Calculated properties

With DFT-r2SCAN, we obtain for the (V<sub>Hf</sub>–F<sub>O</sub>) defect complex in orthorhombic hafnium oxide (space group Pca2<sub>1</sub>) (remark: F_O–v_Hf can rearrange into a lower defect) a lowest obtained energy ΔE<sub>min</sub> at 4.8 Å defect spacing and charge -3, measured from the closest-pair configuration of 0.83 eV and a lowest obtained energy ΔE<sub>min</sub> at 4.94 Å defect spacing and charge -3, measured from the closest-pair configuration of 0.95 eV. Calculations on the (Sc<sub>Al</sub>–Be<sub>Al</sub>) defect complex in aluminum nitride with DFT-r2SCAN yield a lowest obtained energy ΔE<sub>min</sub> at 4.37 Å defect spacing and charge -1, measured from the closest-pair configuration of 0.08 eV. With DFT-r2SCAN, we obtain for the (La<sub>Hf</sub>–F<sub>O</sub>) defect complex in monoclinic ordered Hf<sub>0.5</sub>Zr<sub>0.5</sub>O<sub>2</sub> (space group Pc) (ordered alloy structure) a lowest obtained energy ΔE<sub>min</sub> at 3.55 Å defect spacing and charge 0, measured from the closest-pair configuration of 0.14 eV, a lowest obtained energy ΔE<sub>min</sub> at 3.74 Å defect spacing and charge 0, measured from the closest-pair configuration of 0.15 eV, a lowest obtained energy ΔE<sub>min</sub> at 4.45 Å defect spacing and charge 0, measured from the closest-pair configuration of 0.14 eV, a lowest obtained energy ΔE<sub>min</sub> at 4.74 Å defect spacing and charge 0, measured from the closest-pair configuration of 0.12 eV, a lowest obtained energy ΔE<sub>min</sub> at 4.77 Å defect spacing and charge 0, measured from the closest-pair configuration of 0.20 eV and a lowest obtained energy ΔE<sub>min</sub> at 4.81 Å defect spacing and charge 0, measured from the closest-pair configuration of 0.11 eV. With DFT-r2SCAN, we obtain for the (Ti<sub>Al</sub>–Mg<sub>Al</sub>) defect complex in corundum (alumina) a lowest obtained energy ΔE<sub>min</sub> at 3.85 Å defect spacing and charge 0, measured from the closest-pair configuration of 0.19 eV. Calculations on the (V<sub>C</sub>–N<sub>C</sub>) defect complex in 3C-silicon carbide with DFT-r2SCAN yield a lowest obtained energy ΔE<sub>min</sub> at 4.36 Å defect spacing and charge +1, measured from the closest-pair configuration of 0.13 eV. With DFT-r2SCAN, we obtain for the (Ga<sub>As</sub>–C<sub>As</sub>) defect complex in gallium arsenide a lowest obtained energy ΔE<sub>min</sub> at 5.67 Å defect spacing and charge -3, measured from the closest-pair configuration of -0.06 eV. Calculations on the (Hf<sub>Si</sub>–C<sub>N</sub>) defect complex in β-silicon nitride (space group P6<sub>3</sub>/m) with DFT-r2SCAN yield a lowest obtained energy ΔE<sub>min</sub> at 3.11 Å defect spacing and charge -1, measured from the closest-pair configuration of -1.04 eV, a lowest obtained energy ΔE<sub>min</sub> at 3.3 Å defect spacing and charge -1, measured from the closest-pair configuration of -0.77 eV, a lowest obtained energy ΔE<sub>min</sub> at 3.38 Å defect spacing and charge -1, measured from the closest-pair configuration of -0.38 eV and a lowest obtained energy ΔE<sub>min</sub> at 3.58 Å defect spacing and charge -1, measured from the closest-pair configuration of -0.30 eV. Calculations on the (In<sub>Zn</sub>–F<sub>O</sub>) defect complex in zinc oxide with DFT-r2SCAN yield a lowest obtained energy ΔE<sub>min</sub> at 3.23 Å defect spacing and charge +2, measured from the closest-pair configuration of -0.28 eV, a lowest obtained energy ΔE<sub>min</sub> at 3.79 Å defect spacing and charge +2, measured from the closest-pair configuration of -0.35 eV and a lowest obtained energy ΔE<sub>min</sub> at 4.57 Å defect spacing and charge +2, measured from the closest-pair configuration of -0.39 eV. With DFT-r2SCAN, we obtain for the (Zn<sub>In</sub>–P<sub>In</sub>) defect complex in indium phosphide a lowest obtained energy ΔE<sub>min</sub> at 5.91 Å defect spacing and charge +1, measured from the closest-pair configuration of 0.12 eV. Calculations on the (Ga<sub>Ge</sub>–Bi<sub>Ge</sub>) defect complex in germanium with DFT-r2SCAN yield a lowest obtained energy ΔE<sub>min</sub> at 4.01 Å defect spacing and charge 0, measured from the closest-pair configuration of 0.18 eV, a lowest obtained energy ΔE<sub>min</sub> at 4.71 Å defect spacing and charge 0, measured from the closest-pair configuration of 0.21 eV and a lowest obtained energy ΔE<sub>min</sub> at 5.68 Å defect spacing and charge 0, measured from the closest-pair configuration of 0.24 eV. With DFT-r2SCAN, we obtain for the (Al<sub>Si</sub>–Al<sub>Si</sub>) defect complex in silicon a lowest obtained energy ΔE<sub>min</sub> at 3.85 Å defect spacing and charge -2, measured from the closest-pair configuration of -0.52 eV, a lowest obtained energy ΔE<sub>min</sub> at 4.52 Å defect spacing and charge -2, measured from the closest-pair configuration of -0.60 eV and a lowest obtained energy ΔE<sub>min</sub> at 5.45 Å defect spacing and charge -2, measured from the closest-pair configuration of -0.62 eV. With DFT-r2SCAN, we obtain for the (P<sub>Si</sub>–Ga<sub>Si</sub>) defect complex in zinc-blende Si<sub>0.5</sub>Ge<sub>0.5</sub> (ordered alloy structure) (remark: Ga_Si–P_Si(0) can rearrange into a lower defect) a lowest obtained energy ΔE<sub>min</sub> at 5.55 Å defect spacing and charge 0, measured from the closest-pair configuration of 0.09 eV. With DFT-r2SCAN, we obtain for the (N<sub>O</sub>–La<sub>Zr</sub>) defect complex in monoclinic zirconia (space group P2<sub>1</sub>/c) a lowest obtained energy ΔE<sub>min</sub> at 4.63 Å defect spacing and charge -2, measured from the closest-pair configuration of -0.18 eV and a lowest obtained energy ΔE<sub>min</sub> at 4.94 Å defect spacing and charge -2, measured from the closest-pair configuration of -0.25 eV. With DFT-r2SCAN, we obtain for the (P<sub>N</sub>–F<sub>N</sub>) defect complex in gallium nitride a lowest obtained energy ΔE<sub>min</sub> at 4.5 Å defect spacing and charge +2, measured from the closest-pair configuration of 0.11 eV. With DFT-r2SCAN, we obtain for the (S<sub>N</sub>–C<sub>B</sub>) defect complex in c-boron nitride (remark: C_B–S_N can rearrange into a lower defect) a lowest obtained energy ΔE<sub>min</sub> at 2.99 Å defect spacing and charge +2, measured from the closest-pair configuration of 0.19 eV. Calculations on F on O's site next to F on O's site in cubic Y2O3 (space group Ia-3) with DFT-r2SCAN yield a lowest obtained energy ΔE<sub>min</sub> at 3.93 Å defect spacing and charge +2, measured from the closest-pair configuration of 0.01 eV, a lowest obtained energy ΔE<sub>min</sub> at 4.24 Å defect spacing and charge +2, measured from the closest-pair configuration of 0.14 eV, a lowest obtained energy ΔE<sub>min</sub> at 4.55 Å defect spacing and charge +2, measured from the closest-pair configuration of 0.14 eV, a lowest obtained energy ΔE<sub>min</sub> at 4.57 Å defect spacing and charge +2, measured from the closest-pair configuration of 0.20 eV, a lowest obtained energy ΔE<sub>min</sub> at 4.67 Å defect spacing and charge +2, measured from the closest-pair configuration of -0.06 eV and a lowest obtained energy ΔE<sub>min</sub> at 4.87 Å defect spacing and charge +2, measured from the closest-pair configuration of -0.10 eV. With DFT-r2SCAN, we obtain for C on S's site next to Re on Mo's site in 2H-MoS2 (space group P63/mmc) a lowest obtained energy ΔE<sub>min</sub> at 3.98 Å defect spacing and charge -1, measured from the closest-pair configuration of 0.36 eV, a lowest obtained energy ΔE<sub>min</sub> at 4.61 Å defect spacing and charge -1, measured from the closest-pair configuration of 0.78 eV and a lowest obtained energy ΔE<sub>min</sub> at 5.08 Å defect spacing and charge -1, measured from the closest-pair configuration of 0.36 eV. Calculations on the (V<sub>B</sub>–Si<sub>B</sub>) defect complex in zinc-blende boron arsenide with DFT-r2SCAN yield a lowest obtained energy ΔE<sub>min</sub> at 4.78 Å defect spacing and charge -2, measured from the closest-pair configuration of 0.61 eV. With DFT-r2SCAN, we obtain for the (V<sub>Zn</sub>–Li<sub>Zn</sub>) defect complex in zinc selenide (remark: Li_Zn–v_Zn can rearrange into a lower defect) a lowest obtained energy ΔE<sub>min</sub> at 5.67 Å defect spacing and charge -3, measured from the closest-pair configuration of -0.30 eV. Calculations on Ge on In's site next to W on In's site in bixbyite In2O3 (space group Ia-3) with DFT-r2SCAN yield a lowest obtained energy ΔE<sub>min</sub> at 5.08 Å defect spacing and charge +4, measured from the closest-pair configuration of 0.25 eV and a lowest obtained energy ΔE<sub>min</sub> at 5.13 Å defect spacing and charge +4, measured from the closest-pair configuration of 0.26 eV. Calculations on the (N<sub>O</sub>–Al<sub>Sc</sub>) defect complex in C-type scandium oxide with DFT-r2SCAN yield a lowest obtained energy ΔE<sub>min</sub> at 3.87 Å defect spacing and charge -1, measured from the closest-pair configuration of -0.12 eV, a lowest obtained energy ΔE<sub>min</sub> at 4.0 Å defect spacing and charge -1, measured from the closest-pair configuration of -0.17 eV and a lowest obtained energy ΔE<sub>min</sub> at 4.41 Å defect spacing and charge -1, measured from the closest-pair configuration of -0.16 eV. With DFT-r2SCAN, we obtain for the (N<sub>O</sub>–Al<sub>Ga</sub>) defect complex in monoclinic IGZO (space group P2/m) (ordered alloy structure) a lowest obtained energy ΔE<sub>min</sub> at 3.79 Å defect spacing and charge -1, measured from the closest-pair configuration of -0.10 eV, a lowest obtained energy ΔE<sub>min</sub> at 3.92 Å defect spacing and charge -1, measured from the closest-pair configuration of -0.11 eV and a lowest obtained energy ΔE<sub>min</sub> at 3.94 Å defect spacing and charge -1, measured from the closest-pair configuration of -0.14 eV. With DFT-r2SCAN, we obtain for the (Sb<sub>Ge</sub>–Sb<sub>Ge</sub>) defect complex in rutile germanium dioxide (space group P4<sub>2</sub>/mnm) a lowest obtained energy ΔE<sub>min</sub> at 4.41 Å defect spacing and charge +2, measured from the closest-pair configuration of -0.21 eV. Calculations on the (F<sub>O</sub>–B<sub>Si</sub>) defect complex in orthorhombic disilicon dinitride oxide (space group Cmc2<sub>1</sub>) with DFT-r2SCAN yield a lowest obtained energy ΔE<sub>min</sub> at 3.34 Å defect spacing and charge 0, measured from the closest-pair configuration of 2.07 eV, a lowest obtained energy ΔE<sub>min</sub> at 3.69 Å defect spacing and charge 0, measured from the closest-pair configuration of 2.06 eV, a lowest obtained energy ΔE<sub>min</sub> at 3.76 Å defect spacing and charge 0, measured from the closest-pair configuration of 2.11 eV and a lowest obtained energy ΔE<sub>min</sub> at 4.0 Å defect spacing and charge 0, measured from the closest-pair configuration of 2.06 eV.